Calculated properties

[B3PW91] ordered In₀.₅Ga₀.₅P (space group P3m1, no. 156): theoretical band gap = 1.6 eV; vs observed: In0.5Ga0.5P (alloy, F-43m): band gap 1.9 eV (298 K, direct, random alloy (disordered Ga/In))